Task: estimate the GGA-PBE result for Ni6PtFe (P4/mmm) (+3% uniaxial strain along [110], other dimensions held).
Answer: net moment 0.87 μB per atom

Q: What does GGA-PBE give for PdCoPt (P3m1)?
A: The net moment is 0.86 μB per atom.

Q: What does GGA-PBE give for Cu2Ni2Co (R3m)?
A: The net moment is 0.52 μB per atom.

Q: What does optB86b-vdW give for NiPdPtMn (Pmmm)?
A: The net moment is 1.18 μB per atom.

Q: What does PBE+U give for Ni2MgO3 (P-3m1) (-3% biaxial strain in the (0001) plane)?
A: The net moment is 0.67 μB per atom.

Task: estimate the r²SCAN result for AlVLa2O6 (P4/mmm).
Answer: net moment 0.20 μB per atom

Task: estimate the r²SCAN result for V2CdAg2O7 (P-421m).
Answer: net moment 0.00 μB per atom

As measured, Co0.25Ni0.75 (alloy, Fm-3m) has a saturation moment per atom of 0.89 μB.
Q: What does LDA give for L12 CoNi3 (Pm-3m)?
A: The net moment is 0.89 μB per atom.

Q: What does PBE+U give for PtCoIr2O6 (P2/m)?
A: The net moment is 0.00 μB per atom.

Task: estimate the GGA-PBE result for MnCd2S3 (I-4m2) (on the lattice of MnHg2S3).
Answer: net moment 0.00 μB per atom

Q: What does GGA-PBEsol give for RuVO4 (Cmmm) (on the lattice of RuNbO4) (remark: doubtful: the run may have ended in a false, metastable or unconverged electronic or spin state)?
A: The net moment is 0.00 μB per atom.

Task: estimate the GGA-PBEsol result for iron monotelluride (F-43m) (remark: not the ground state).
Answer: net moment 1.25 μB per atom